{"formula": "HfSnS₄", "sg": "#12", "case": "arsenic substituting for sulfur (next to 2 Hf and 1 Sn), substituted fraction x = 1/24", "xc": "r2SCAN+D3(BJ)", "computed gap between filled and empty levels [eV]": 0.093}
{"formula": "YSc₄Ir₅", "sg": "#123", "case": "tantalum substituting for scandium (8-fold site), substituted fraction x = 1/16", "xc": "DFT (r2SCAN)", "computed gap between filled and empty levels [eV]": 0.000}
{"formula": "ZrS", "sg": "#109", "case": "tin substituting for zirconium, substituted fraction x = 1/18", "xc": "GFN1-xTB (tight binding)", "computed gap between filled and empty levels [eV]": 0.017}
{"formula": "ZrPdSi", "sg": "#62", "case": "indium substituting for palladium, substituted fraction x = 1/8", "xc": "DFT (PBEsol)", "computed gap between filled and empty levels [eV]": 0.000}
{"formula": "Cd6Se5Te", "sg": "Pm", "case": "P substituting for Se (site 3 of 5), 1 in 10", "xc": "DFT (PBEsol)", "computed gap between filled and empty levels [eV]": 0.000}
{"formula": "KTcCl3", "sg": "Cc", "case": "S substituting for Cl (site 1 of 6), 1 in 24", "xc": "DD-RSH-CAM", "computed gap between filled and empty levels [eV]": 3.450, "net spin moment of the cell [μB]": 1, "largest spin moment on one atom [μB]": 1.293}
{"formula": "cinnabar-type CdTe", "case": "aluminum substituting for cadmium, substituted fraction x = 1/12", "xc": "DFT (PBEsol)", "computed gap between filled and empty levels [eV]": 0.000}
{"formula": "AgMnO₂", "sg": "#12", "case": "neutral oxygen vacancy, 36-atom simulation cell", "xc": "r2SCAN+rVV10", "remark": "not the ground state", "computed gap between filled and empty levels [eV]": 0.115}